Calculated properties

With PET-OMat-S (machine-learned potential), we obtain for tetragonal ordered NbMn2Ge0.5Si0.5 (P4/mmm, no. 123) a softest optical mode frequency at q = 0 (negative if unstable) of 144.7 1/cm.

With Stillinger-Weber (force field), we obtain for orthorhombic Hg6SSe2Te3 (Pmm2, no. 25) a softest optical mode frequency at q = 0 (negative if unstable) of 29.92 1/cm.

With PET-OMat-S (machine-learned potential), we obtain for orthorhombic CoPt6Ni5 (Cmmm, no. 65) a softest optical mode frequency at q = 0 (negative if unstable) of 77.06 1/cm.

With DFT (PBEsol), we obtain for cubic MoCu3Se4 (P-43m, no. 215) a softest optical mode frequency at q = 0 (negative if unstable) of 66.35 1/cm.

With EAM (force field), we obtain for Pd4Cu5 (I4/mmm) a softest optical mode frequency at q = 0 (negative if unstable) of 105.4 1/cm.

With rVV10, we obtain for monoclinic C10H6O6 (C2/c, no. 15) (pressurized to 6 GPa) a softest optical mode frequency at q = 0 (negative if unstable) of 78.83 1/cm.

Calculations on UReB3 (P63/mmc) with SevenNet-l3i5 (machine-learned potential) yield a softest optical mode frequency at q = 0 (negative if unstable) of 98.26 1/cm.

With BLYP+D3(BJ), we obtain for rhombohedral Cs4CdAs2 (R-3m, no. 166) a softest optical mode frequency at q = 0 (negative if unstable) of 24.35 1/cm.